DFT results

SnGe<sub>4</sub>Si in P3m1, trigonal by GGA-PBE → unit-cell edge length a 4.146 angstrom, unit cell dimension c 10.16 angstrom, density 4.799 g/cc, avg. NN distance r<sub>NN</sub> 2.495 angstrom, minimum interatomic distance excluding H atoms 2.416 angstrom
HfSSe in P3m1, trigonal, 2D form, number of layers: 3 by PBE+D3(BJ) → energy of cleavage 0.44 J/m2
ordered AlSb<sub>0.75</sub>P<sub>0.25</sub> in P-43m, cubic, silicon dopant on an antimony site, 1 out of 12 by HSE → computed width of the largest electronic gap close to E<sub>F</sub> 1.009 eV, computed ε(lowest unoccupied) − ε(highest occupied) 0.000 eV, total magnetic moment per cell 1 μ_B, maximum site-projected spin moment 0.092 μ_B
TiZrSrBaO<sub>6</sub> in F-43m, cubic by GGA-PBEsol → E<sub>form</sub> -3.31 eV/atom
PbSnS<sub>2</sub> (110) in P4/mmm, tetragonal, 11.8 Å thick by GGA-PBEsol → ionization energy 4.25 eV
arsenopyrite FeAsS by GGA-PBEsol → minimum distance between any two atoms 2.163 angstrom
ordered AlP<sub>0.4</sub>As<sub>0.6</sub> in R3m, rhombohedral by HSE03 → computed width of the largest electronic gap close to E<sub>F</sub> 1.876 eV, computed ε(lowest unoccupied) − ε(highest occupied) 1.876 eV
Ti2IrNiGe2 in Pmn21, (100) surface, 7.7 Å film by GGA-PBE → surface energy per unit area 1.96 J/m2
auricupride (AuCu<sub>3</sub>), neutral interstitial hydrogen atom, 32 atoms per supercell by SCAN → electronic density of states near the Fermi level (within about 0.4 eV) 0.280 states/eV per atom
CoMnV<sub>2</sub> (110) in P4/mmm, tetragonal, 6.1 Å thick by GGA-PBEsol → magnetic moment 0.06 μB/atom
Ga<sub>3</sub>InSe<sub>2</sub>S<sub>2</sub> in P3m1, trigonal, arsenic dopant on a selenium site (site 1 of 2), 1 out of 8 by vdW-DF (remark: doubtful: it includes the strain energy of another functional's geometry) → energy of substitution 1.54 eV
AlB4P5 in Cm, neutral B vacancy (site 3 of 4), 30-atom cell, from the pure elements by PET-OMat-S (machine-learned potential) → E<sub>f</sub> 3.04 eV
Sc<sub>2</sub>H<sub>3</sub>F<sub>3</sub> in R32, rhombohedral, oxygen dopant on a fluorine site, 1 out of 12 by GGA-PBE → total magnetic moment per cell 1 μ_B, maximum site-projected spin moment 0.160 μ_B
YLiS<sub>2</sub> in R-3m, rhombohedral, neutral sulfur vacancy, 28 atoms per supercell by HSE → computed width of the largest electronic gap close to E<sub>F</sub> 2.341 eV, computed ε(lowest unoccupied) − ε(highest occupied) 0.534 eV
NiPd (11-20) in R-3m, rhombohedral, 6.7 Å thick by MEAM (force field) → surface energy per unit area 1.65 J/m2
ordered Sr<sub>0.25</sub>Ca<sub>0.75</sub>O (010) in C2/m, monoclinic, 3.4 Å thick by GGA-PBEsol → computed band-gap energy 2.29 eV